DFT results

Cr₃Mo₃Sn₂ in R3̄, #148 by SevenNet-l3i5 (machine-learned potential) => elastic constant C44 43.65 GPa, Poisson's ratio (Hill average) 0.397, longitudinal speed of sound in a polycrystal 5.271 km/s, transverse speed of sound in a polycrystal 2.177 km/s, elastic Debye temperature 295.4 K
L10 RhV by PET-OMat-S (machine-learned potential) => elastic constant C44 126.6 GPa, Poisson's ratio (Hill average) 0.307, longitudinal speed of sound in a polycrystal 6.020 km/s, transverse speed of sound in a polycrystal 3.179 km/s, elastic Debye temperature 442.2 K
S₄SiZr in I4₁/amd, #141 by SevenNet-0 (machine-learned potential) => elastic constant C44 31.85 GPa, Poisson's ratio (Hill average) 0.341, longitudinal speed of sound in a polycrystal 5.845 km/s, transverse speed of sound in a polycrystal 2.870 km/s, elastic Debye temperature 343.9 K
HfInS2 in R-3m by MACE-MPA-0 (machine-learned potential) => elastic constant C44 3.82 GPa, Poisson's ratio (Hill average) 0.231
GaMgSSb in R3m, #160 by PET-OMat-S (machine-learned potential) => elastic constant C44 16.55 GPa, Poisson's ratio (Hill average) 0.296, longitudinal speed of sound in a polycrystal 4.446 km/s, transverse speed of sound in a polycrystal 2.394 km/s, elastic Debye temperature 265.6 K
Ge₂Si₃Sn₂ in R3m, #160 by SevenNet-l3i5 (machine-learned potential) => elastic constant C44 21.77 GPa, Poisson's ratio (Hill average) 0.318, Vickers hardness (empirical estimate) 3.907 GPa, longitudinal speed of sound in a polycrystal 4.703 km/s, transverse speed of sound in a polycrystal 2.429 km/s, elastic Debye temperature 276.0 K
Y2ScGaO6 in R-3 by SevenNet-l3i5+D3(BJ) (machine-learned potential) => elastic constant C44 45.45 GPa, Poisson's ratio (Hill average) 0.301, longitudinal speed of sound in a polycrystal 6.394 km/s, transverse speed of sound in a polycrystal 3.412 km/s, elastic Debye temperature 495.6 K
AgHfZn₆ in P4/mmm, #123 by PET-MAD-S 1.6 (machine-learned potential) => elastic constant C44 53.77 GPa, Poisson's ratio (Hill average) 0.325, longitudinal speed of sound in a polycrystal 3.997 km/s, transverse speed of sound in a polycrystal 2.037 km/s, elastic Debye temperature 273.1 K